DFT results

| formula | system | functional | result |
|---|---|---|---|
| [In(H₃SiO₄)₂(H₂O)₅]⁺ dissolved in water | pentagonal bipyramidal, singlet, ligand bound by 2 O, protonated at O ×6; ligand, in any protonation state: silicate | ωB97M-V/SMD//B3LYP-D4 with no outer waters | HOMO energy level (E_HOMO) -11.149 eV; lowest unoccupied molecular orbital (LUMO) energy (state may be diffuse) 0.118 eV; implicit solvation energy -369.6 kJ/mol; magnitude of the dipole moment with the center of mass as origin 8.41 D |
| aqueous [Pt(NO3)(OH)3(H2O)2] | octahedral, singlet, ligand bound by 1 O; ligand, in any protonation state: nitrate | ωB97M-V/SMD//B3LYP-D4 with no outer waters | HOMO energy level (E_HOMO) -10.482 eV; lowest unoccupied molecular orbital (LUMO) energy (state may be diffuse) -0.008 eV; implicit solvation energy -150.1 kJ/mol; dipole moment 11.73 D |
| aqueous [VO(NH₂OH)(H₂O)₄]²⁺ ion | distorted octahedral, doublet, ligand bound by 1 O on N, protonated at amine N; ligand, in any protonation state: hydroxylamine | ωB97M-V/SMD//B3LYP-D4 with no outer waters | HOMO energy level (E_HOMO) -10.491 eV; lowest unoccupied molecular orbital (LUMO) energy (state may be diffuse) 0.004 eV; implicit solvation energy -925.8 kJ/mol; magnitude of the dipole moment with the center of mass as origin 9.28 D |
| aqueous species TiF₂(OH)₃(H₂O)²⁻ | octahedral, doublet | ωB97M-V/SMD//B3LYP-D4 with no outer waters | HOMO energy level (E_HOMO) -6.434 eV; lowest unoccupied molecular orbital (LUMO) energy (state may be diffuse) 0.804 eV; implicit solvation energy -999.4 kJ/mol; magnitude of the dipole moment with the center of mass as origin 12.19 D |
| [SrBr(H₂O)₆]⁺ dissolved in water | pentagonal bipyramidal, singlet | ωB97M-V/SMD//B3LYP-D4 with no outer waters | HOMO energy level (E_HOMO) -9.108 eV; lowest unoccupied molecular orbital (LUMO) energy (state may be diffuse) 0.283 eV; implicit solvation energy -402.5 kJ/mol; magnitude of the dipole moment with the center of mass as origin 17.05 D |
| [Zr(C₆H₅O₇)(OH)₂(H₂O)₂]- in aqueous media | capped octahedral, singlet, ligand bound by 1 alcohol O and 2 carboxyl O, protonated at carboxyl O; ligand, in any protonation state: citrate | ωB97M-V/SMD//B3LYP-D4 with no outer waters | HOMO energy level (E_HOMO) -9.634 eV; lowest unoccupied molecular orbital (LUMO) energy (state may be diffuse) 0.680 eV; implicit solvation energy -360.9 kJ/mol; magnitude of the dipole moment with the center of mass as origin 16.01 D |